Simulation summary

Mn2SnF8 (space group No. 12); r2SCAN+U; CBM effective mass: 0.59 m0
LaCuAl (space group Pnma); r²SCAN; ρ × λ (worst axis): 29.1 ×10⁻¹⁶ Ω m²